Simulation summary

- gaseous WO2Me, name: methyldioxotungsten: ωB97X-D3(BJ) energy of zero-point vibrations 1.117 eV, lowest vibrational frequency in the harmonic approximation 88 cm⁻¹, maximum harmonic wavenumber ν̃_max 3183 cm⁻¹
- gaseous CuCl(NMe3), name: chloro(trimethylamine)copper: B2GP-PLYP-D3(BJ)//ωB97X-D3(BJ) (remark: not checked against measurements; the ion is at best metastable; a dipole-bound anion wouldn't show in this basis) EA_adiab -0.58 eV
- HfO2 [No. 14], baddeleyite, a < b < c, β = 100°, uniaxial tensile stress along [101]: r²SCAN length of the most stretched Hf–O bond at 5.6% tensile strain 2.432 Å, length of the most stretched Hf–O bond at 6.2% tensile strain 2.476 Å, length of the most stretched Hf–O bond at 7.5% tensile strain 2.592 Å
- F-loss channel forming BCl2⁻ in DEA to gaseous BFCl2: r2SCAN-D4//ωB97X-D3(BJ) (remark: not checked against measurements) thermochemical threshold E_th(0 K) 5.83 eV
- product complex of the gas-phase protolysis Al(CH3CH(CH3)O)(CH3)2 + HI → Al(CH3)2I + CH3CH(CH3)OH, in the singlet electronic state: ωB97X-D3(BJ) relative entropy at 298 K and 1 bar (vs. separated reactants) -156.7 J/(mol K), total Hirshfeld charge of the reactant 1 fragment 0.07 e
- model native oxide of Cu: Cu2O(100), bridging OH coverage 5.6 per nm², MoCl5 adsorbed on a full inhibitor layer of bis(dimethylamino)dimethylsilane (bound by SiMe2(NMe2)2 + H* → SiC4H12N* + C2H7N; 1.4 per nm²), surface cell area 1.43 nm²: HSE06-D3(BJ)//r2SCAN+rVV10 (remark: not checked against measurements; its electronic state is in doubt) adsorption energy of the intact molecule, negative when bound -2.14 eV
- the gas-phase dissociation AlMe3(C2H4)⁻ → AlMe2(C2H4)⁻ + CH3: ωB97M-V//ωB97X-D3(BJ) (remark: not checked against measurements) reaction energy for dissociation at 0 K 2.02 eV
- SiHOH on Mo(110): rev-vdW-DF2 minimum bond length from adsorbed-species silicon to surface molybdenum 2.46 Å, minimum bond length from adsorbed-species hydrogen to surface molybdenum 1.84 Å, intramolecular O–H bond length of the adsorbed species 0.97 Å, intramolecular O–Si bond length of the adsorbed species 1.66 Å, intramolecular Si–H bond length of the adsorbed species 1.70 Å
- Ge-Si scission by HF with HOAc (aqueous, SiGe modeled as the cluster Ge(SiH3)(OH)2-SiH3), reactants plus 3 explicit H2O, preformed etchant complex conc. 1 M, associative mechanism: LC-ωPBE-D3(BJ)/SMD//B3LYP-D4 (remark: this method missed its lab check; the change with temperature is unreliable; ωB97M-V's barriers for Ge and SiGe are far above those from measured etch rates) base-10 logarithm of the per-bond Eyring rate in s⁻¹ at 80 °C and a pre-associated etchant concentration of 1 mol L⁻¹ -10.9
- single interstitial La atom in a-Si3N4, Fermi level in the centre of the gap: HSE06 on r2SCAN geometries (remark: not checked against measurements; a learned potential made the glass; the guest binds to a flaw of the glass in some cells) ground-state charge state 1 e
- Al [No. 225], Pb_Al at the (111) CTB: r2SCAN (VASP) (remark: this method missed its lab check) change in fault energy per 1% of sites, estimated for a dilute random solid solution -3.4 mJ/m²
- Si, V(Si)–H(i) pair, total spin moment of 0 μB in the +1 charge state and 1 μB in the 0 charge state: HSE (remark: such values missed their lab check) ΔE_rel at q = +1, initial geometry q = 0 0.15 eV, mean number of phonons emitted (Huang–Rhys factor) on relaxing in charge state +1 from the charge 0 geometry 7.6, effective mode energy in charge state +1, one-dimensional +1/0 configuration coordinate 19 meV, ΔE_rel at q = 0, initial geometry q = +1 0.16 eV, mean number of phonons emitted (Huang–Rhys factor) on relaxing in charge state 0 from the charge +1 geometry 7.7, effective mode energy in charge state 0, one-dimensional +1/0 configuration coordinate 21 meV
- bare Ru(0001) surface, surface Ru atom (bonded to H and 9 Ru; level with the adsorbate-free surface's top heavy atom; one of 6 alike) beside reacted GeH4 (split into GeH (on Ru) and 3 × H (on Ru)), coverage 0.99 × 10¹⁴ cm⁻²: RPBE ΔSCF on r2SCAN+rVV10 geometries (remark: its lab check passed, but had no case like this; other products may be lower) Ru 3d5/2 BE (vs. E_F, one-point calibration to experiment) 279.70 eV, XPS chemical shift of Ru 3d5/2 from the substrate component -0.29 eV
- atomic O adsorbed on Mo/Si-terminated tetragonal MoSi2(110): rev-vdW-DF2 net QTAIM charge on the adsorbate -1.51 e, change in work function due to adsorption of one adsorbate per 1.25 nm² 0.07 eV, largest harmonic frequency of the adsorbed species 505 cm⁻¹
- C2H6 on W(110): RPBE//rev-vdW-DF2 (remark: the same calculation in rev-vdW-DF2 missed its lab check) adsorption energy, with more negative values meaning stronger binding 0.21 eV, reaction energy of formation from gaseous CH4 and gaseous H2 1.03 eV
- Ir80P20 in the amorphous state, rapidly cooled from the melt, vibrations excluded: LDA + Kubo-Greenwood on PBEsol geometries (remark: the same calculation in r2SCAN missed its lab check on glasses; a learned potential made the glass) ρ_res 135 uOhm cm